{"formula": "BC8 Si", "case": "+1.5% uniaxial strain along [001]", "xc": "r²SCAN", "mass density [g/cm^3]": 2.518, "average nearest-neighbor distance ⟨d_NN⟩ [Å]": 2.318, "min. Si–1NN distance [Å]": 2.318, "maximum distance from Si to its first-shell neighbors [Å]": 2.411, "mean strain normal to the load axis [%]": -0.237, "measured": "Si (Si-III (gamma), cubic, Ia-3): density 2.559 g/cm³ (metastable, after pressure release)"}
{"formula": "rhombohedral KScC2O6", "sg": "#148", "xc": "r²SCAN", "mass density [g/cm^3]": 2.650, "average nearest-neighbor distance ⟨d_NN⟩ [Å]": 1.512, "lattice parameter a [Å]": 5.037, "lattice constant c [Å]": 17.46, "mean bond length between the Sc site and its 6 nearest neighbours [Å]": 2.093}